dissociation of adsorbed CH3CH2I into adsorbed CH2CH2I and H on Cl-precovered Ru(0001) (5.9 Cl atoms per nm²), 1.02 nm² cell by RPBE//rev-vdW-DF2 (remark: the barrier may be too high, as the path starts above the reactants' lowest state) → forward barrier Ea,fwd, referenced to the adsorbed reactant 1.68 eV, Ea,rev (from separately adsorbed products) 0.52 eV
(CH3)3CNH2* → CH3C(CH2)(CH3)NH2* + H* on Rh(111) already carrying 3.0 × 10¹⁴ PF3/cm², 1.01 nm² cell by RPBE//rev-vdW-DF2 → forward barrier Ea,fwd, referenced to the adsorbed reactant 1.30 eV, ETS(covered) − ETS(clean), both relative to the gas phase 0.43 eV